Simulation summary

NaRaSF (space group P4/nmm, tetragonal) | DFT-r2SCAN | hole conductivity effective mass (directional harmonic mean): 1.191 m_e